Q: What does PBEsol ΔSCF on r2SCAN+rVV10 geometries give for a surface Zr atom (bonded to 8 O; 1.9 Å below the adsorbate-free surface's top heavy atom) beside intact adsorbed SiMe3(OEt) on hydroxylated m-ZrO2(-111) at a bridging OH coverage of 4.5 nm⁻² (coverage 0.75 × 10¹⁴ cm⁻²) (remark: its lab check passed, but had no case like this; a bond of the surface opens; less sure for a transition metal in a compound)?
A: The Zr 3d5/2 binding energy shift relative to the substrate peak is 0.14 eV.